Simulation summary

When interstitial Ag in α-quartz SiO2 in P3221 (charge +2, spin 1/2, about C2 symmetry, nucleus: Ag with 6 O at 2.06 to 2.50 Å, part of the defect and with the most spin) is calculated with PBEsol on HSE06 geometries (remark: transition-metal guests' couplings missed their lab check; the orbital term is left out, and may be large), the isotropic ¹⁰⁷Ag hyperfine coupling a is -50.5 MHz and the axial ¹⁰⁷Ag hyperfine coupling b (A∥ = a + 2b) is -28.8 MHz.